Calculated properties

compound	space group	system	experimental value	method	remark	result
TeSePtS6	Cm	-	-	rVV10	-	atomic volume 22.7 Å^3/atom
hexagonal strontium platinum silicide SrPt3Si2	P6/mmm, hexagonal	-	-	HISS	-	calculated E_g 0.00 eV
rhombohedral Si5C3	R3m, rhombohedral	-	-	DFT-PBEsol	without LO-TO splitting	highest optical phonon frequency at Γ 857 cm^-1
tetragonal ordered GeAs0.25P0.75	I4mm, tetragonal	-	-	DFT-r2SCAN	without LO-TO splitting	highest optical phonon frequency at Γ 334 cm^-1
rhombohedral magnesium lead tin selenide MgPb2Sn2Se5	R3m, rhombohedral	-	-	PET-OMat-S (machine-learned potential)	-	C44 34.75 GPa; Poisson's ratio ν_H in the Hill approximation 0.295; longitudinal sound velocity v_l (polycrystalline) 3.456 km/s; speed of sound (shear waves, polycrystal) 1.864 km/s; Debye temperature (elastic) 205.7 K
tetragonal ordered Sc0.75In0.25N	P4/mmm, tetragonal	+0.5% strain applied along the [001] axis	-	MACE-MPA-0 (machine-learned potential)	-	strain energy per atom 0.246 meV per atom; uniaxial stress (tension positive) 1.308 GPa
Hf2TiMnAl3	P6mm	-2% uniaxial strain along [11-20]	-	DFT-r2SCAN	doubtful; without LO-TO splitting	highest optical phonon frequency at Γ 495 cm^-1
CaZrSb2	R3m	-	-	DFT-r2SCAN	-	formation enthalpy -0.94 eV/atom
cubic W3Ir intermetallic	Pm-3n, cubic	-	-	optB88-vdW	-	density of states within about 0.2 eV of the Fermi energy 1.020 states/eV per atom; Voigt–Reuss–Hill shear modulus 124.7 GPa; Hill-averaged Young's modulus 330.7 GPa; C11 589.4 GPa; C12 181.8 GPa; C44 88.71 GPa
FePd3	I4/mmm	-	-	HISS	without LO-TO splitting	highest optical phonon frequency at Γ 226 cm^-1
A15 Mo3Ge	Pm-3n	-	formation enthalpy -21 kJ/mol	DFT-r2SCAN	-	formation enthalpy -0.16 eV/atom
rhombohedral magnesium mercury zinc telluride Mg2HgZn2Te5	R3m, rhombohedral	-	-	DFT (LDA)	-	electron effective mass m* 0.08 m₀